First-principles data

crystal & system & method & remark & result \\
\hline
non-crystalline In–Ga–Zn oxide with [In]:[Ga]:[Zn] = 1:3:2 & Zn atom (bonded to 4 O at 1.94 to 2.12 Å), quenched, defect-free, sample ID 1 & DFT-r2SCAN & such values missed their lab check; a learned potential made the glass & quadrupole coupling C_Q of ⁶⁷Zn 26.5 MHz; field-gradient asymmetry η 0.66 \\
amorphous In-Zn-O with In:Zn = 1:3 & Zn atom (bonded to 3 O at 1.86 to 1.97 Å), quenched, defect-free, sample ID 1 & LAK on r2SCAN geometries & such values missed their lab check; a learned potential made the glass & quadrupole coupling C_Q of ⁶⁷Zn 56.3 MHz \\